Cs<sub>3</sub>BiO<sub>3</sub> (P2<sub>1</sub>3)
functional: HSE06
computed least direct gap: 4.21 eV
computed band gap with spin-orbit coupling: 4.12 eV
density: 5.34 g/cm³
energy above competing phases: -96 meV/atom

FrLiAl4Sb2Te4 (C2)
functional: HSE06
computed least direct gap: 2.12 eV
computed band gap with spin-orbit coupling: 1.88 eV

CsAg<sub>7</sub>Bi<sub>8</sub>F<sub>32</sub> (Imm2)
functional: r2SCAN0
computed least direct gap: 5.73 eV
density: 6.89 g/cm³
energy above competing phases: 38 meV/atom

CdNi<sub>2</sub>O<sub>4</sub> (I4<sub>1</sub>/amd)
functional: HSE06
computed least direct gap: 2.35 eV
density: 6.40 g/cm³

ScNb<sub>3</sub>O<sub>6</sub> (P6<sub>3</sub>/mcm)
functional: HSE06
computed least direct gap: 1.64 eV

HfTa<sub>2</sub>O<sub>3</sub>(PO<sub>4</sub>)<sub>2</sub>F<sub>2</sub> (Pc)
functional: HSE06
computed least direct gap: 5.20 eV
computed band gap with spin-orbit coupling: 5.13 eV

Ba2Sr4Al3Sb3O18 (P-3m1)
functional: HSE06
computed least direct gap: 3.81 eV
computed band gap with spin-orbit coupling: 3.81 eV

Bi<sub>2</sub>SeS<sub>2</sub> (P321)
functional: HSE06
computed least direct gap: 1.18 eV